Crystal	Symmetry	Case	Method	Result
MgTl2P2	P63/mmc	-	r²SCAN+rVV10	calculated band gap 0.0 eV
F₆NiSb	No. 148	4.5 GPa	DFT-r2SCAN	mean density of states in a window of roughly ±0.2 eV centred on EF 0.249 states/eV per atom; spin polarisation of the electronic states near the Fermi level -80.21 %; maximum spin magnetic moment on a single atom 1.662 μ_B
AgCl₆FrGaK	No. 216	-	DFT-r2SCAN	volume 27 Å3/atom
ScAuAl	P-62c	-1.6% biaxial strain in the (10-10) plane	DFT-PBEsol	mean density of states in a window of roughly ±0.4 eV centred on EF 0.428 states/eV per atom; average in-plane stress (tensile positive) -2.977 GPa
BiFe₂NPSr₂	No. 8	-	PET-OMat-S (machine-learned potential)	volume 21 Å3/atom
AlAs₃Ga₃P	No. 25	uniaxial strain ∥ [100]: +1.5%	DFT-HSE06	volume 22 Å3/atom
Ag5Pd3Al	Imm2	+1.2% biaxial strain in the (010) plane	EAM (force field)	strain energy Es 2.602 meV atom⁻¹; average in-plane stress (tensile positive) 2.134 GPa
Zr3Pt4P4	I-42m	-	PET-OMat-S (machine-learned potential)	volume 19 Å3/atom
Al₂O₇Si₂	No. 14	-	DFT-HSE06	calculated direct gap Eg,dir 7.119 eV
barium silver tin silicide BaAg₂SnSi	No. 107	-	PET-OMat-S (machine-learned potential)	elastic stiffness coefficient c44 32.62 GPa; Hill-averaged Poisson ratio 0.283; vL (polycrystal) 3.608 km s⁻¹; transverse elastic wave velocity in the polycrystal 1.986 km s⁻¹; elastic Debye temperature θD 225.9 K
sodium cadmium chloride NaCdCl₃	No. 148	-	DFT-PBEsol	total (electronic + ionic) dielectric constant 7
C₃₂H₂₆P₂O₄	No. 2	-	r²SCAN+D3(BJ)	lowest optical-branch frequency at the BZ center (negative for an imaginary mode) 44.26 cm^-1; orientationally averaged electronic relative permittivity εr,∞ 3.701; directionally averaged long-wavelength refractive index 1.924
ordered GaSb₀.₂₅P₀.₇₅	No. 186	-	LAK	volume 23 Å3/atom
yttrium ruthenium thallium germanide Y₃RuTl₃Ge₂	No. 189	-	DFT-r2SCAN	mean density of states in a window of roughly ±0.2 eV centred on EF 0.272 states/eV per atom
AsCsO₂	No. 152	-	SevenNet-0 (machine-learned potential)	lowest optical-branch frequency at the BZ center (negative for an imaginary mode) -116.1 cm^-1
intermetallic UPtSn	No. 189	+1.5% strain along [11̄00], no Poisson relaxation	HISS	mean density of states in a window of roughly ±0.2 eV centred on EF 0.226 states/eV per atom; spin polarisation of the electronic states near the Fermi level 40.92 %; maximum spin magnetic moment on a single atom 2.723 μ_B